Calculated properties

Pd4Sb (0001) (R-3m) / DFT (r2SCAN) / surface formation energy: 0.96 J m⁻²
SrCsSb (P4/nmm) / r²SCAN+rVV10 / magnetic moment: 0.00 μB/atom